Calculated properties

rubidium lanthanum niobium oxide (Rb2LaNb2O7) in Cmcm / r²SCAN, from the Fermi surface / average Drude plasma frequency 2.37 eV
Rh2O3(II)-type Al2O3 / DD-r²SCANH / energy by which the lowest direct gap exceeds the band gap with the DD-r2SCANH functional 0.00 eV
Na2ZrTeO6 in P21/c / HSE06 / calculated minimum direct band gap 4.68 eV
In2Te2S in Cc / phonons at Γ and the response to a field (r²SCAN+rVV10) / DC dielectric constant specified in the AMSET settings 12.3 / effective polar optical phonon energy ħω_po 18 meV
lanthanum gallium telluride (La3GaTe2) in C2/m / HSE06 / formation energy from the elements -1.45 eV atom⁻¹
Tl5Nb2S4Br9 in Immm, (121) slab / r²SCAN+rVV10 / γ_surf 0.27 J m⁻²
Mg6NiO8 in Fm-3m / r²SCAN+U / shear modulus 116 GPa / Young's modulus E 279 GPa
Y2Sc2Ge2O in I4/mmm / r2SCAN / crystallographic density Dx 5.13 g/cm3 / energy relative to competing phases -24 meV atom⁻¹ / cohesive energy (E_coh) 5.49 eV atom⁻¹ / electronic density of states at the Fermi level N(EF) 0.35 per eV per atom
Hf-Ti-W compound HfTiW4 in F-43m, (100) slab / r2SCAN / γ_surf 3.32 J m⁻²
Ni6GeO8 in Fm-3m / r²SCAN+U / shear modulus 101 GPa / Young's modulus E 257 GPa
CaPo in Fm-3m / r2SCAN / formation energy from the elements -1.65 eV atom⁻¹
calcium magnesium nitride (CaMg2N2) in P-3m1, gap: HSE06, wavelength: 365, pitch: 164, height: 292 / an index that was given by hand (remark: with an index that was given by hand) / efficiency of one zone of a flat lens at a wavelength of 365 nm 53.7 % / refractive index n of the film at 365 nm 2.55 / extinction coefficient k of the film at 365 nm 0.10
calcium hafnium oxide (Ca2HfO4) in Pbca, wavelength: 193, thickness: 2000, diameter: 50, bias: 3, gap: HSE06, bands: semilocal, electron mobility: 50 / AMSET (on r²SCAN's bands) (remark: with an input set by hand) / μp in the photodiode 2.5 cm²/(V s)
Ag2HgSiTe3Se in P1 / r²SCAN+rVV10 / bulk elastic modulus 34 GPa
indium sulfide (InS) in P3m1, (01-13) slab / r²SCAN+rVV10 (remark: perhaps lowered by a distortion) / γ_surf 0.34 J m⁻²
Cu2CdSnSeS3 in Cm / r²SCAN+rVV10 / maximum directional lattice thermal conductivity at 300 K from the Boltzmann transport equation with r2SCAN 5.67 W m-1 K-1
Ni3RuSi2 in Pmc21 / isotropic Eliashberg theory in r²SCAN / isotropic Migdal–Eliashberg critical temperature 0.0 K
BeCdSi2P4 in I-4 / HSE06 with spin-orbit coupling where it matters, at 300 K / m*_DOS,h (HSE06) 0.69 mₑ
Cu2ZnSnTe2Se2 in P1 / HSE06 / calculated minimum direct band gap 0.72 eV
sodium silver oxide (NaAg3O4) in P2/m / r2SCAN / cell volume per atom 13.0 Å³/atom
cesium zinc chloride (CsZnCl3) in C2/m / r²SCAN+rVV10 / cell volume per atom 29.9 Å³/atom
HfZr3C4 in R-3m / r2SCAN / net spin moment 0.00 Bohr magnetons per atom
CaUPt2Ge2 in Imm2 / r2SCAN / crystallographic density Dx 11.28 g/cm3 / energy relative to competing phases -14 meV atom⁻¹ / cohesive energy (E_coh) 5.38 eV atom⁻¹ / electronic density of states at the Fermi level N(EF) 0.16 per eV per atom
zinc gallium aluminum oxide (ZnGaAlO4) in Imma / r2SCAN / crystallographic density Dx 5.42 g/cm3 / energy relative to competing phases 8 meV atom⁻¹ / cohesive energy (E_coh) 5.18 eV atom⁻¹